DFT results

## SmCo9Si4 (space group I4/mcm)
DFT (r2SCAN) results
CIELAB lightness L*: 78
a* coordinate in CIELAB color space: 2
b* (CIELAB color): 3
CIE 1976 a,b chroma: 4

## Tl3Yb (space group Pm-3m)
DFT (r2SCAN) results
CIELAB lightness L*: 93
a* coordinate in CIELAB color space: 0.00
b* (CIELAB color): 5
CIE 1976 a,b chroma: 5

## ZnCu3Pd (space group C2/m)
DFT (r2SCAN) results
CIELAB lightness L*: 86
a* coordinate in CIELAB color space: 1
b* (CIELAB color): 9
CIE 1976 a,b chroma: 9

## SrNaB12 (space group Fm-3m)
DFT (r2SCAN) results
CIELAB lightness L*: 38
a* coordinate in CIELAB color space: -3
b* (CIELAB color): -24
CIE 1976 a,b chroma: 25